Calculated properties

| Formula | Case | Method | Remark | Result |
|---|---|---|---|---|
| C₂H₆ on Al/Ru-terminated RuAl(110) | - | optB88-vdW//rev-vdW-DF2 | the same calculation in rev-vdW-DF2 missed its lab check | energy of adsorption (negative = exothermic) -0.40 eV; E_f (vs. CH₄(g), H₂(g)) 0.32 eV |
| Ru(CH2CHCHCH2)(PhEt) adsorbed on Ru(10-15) precovered with 5.9 O per nm² | 1.69 nm² cell, PhEt: ethylbenzene | optB88-vdW//rev-vdW-DF2 | the same calculation in rev-vdW-DF2 missed its lab check on clean surfaces; the layer rearranges into a higher form than its reference, and a lower one may exist; the search may have missed a lower arrangement of the layer | energy of adsorption (negative = exothermic) -2.97 eV; adsorption energy penalty vs. the clean surface (positive = weaker binding) 1.47 eV |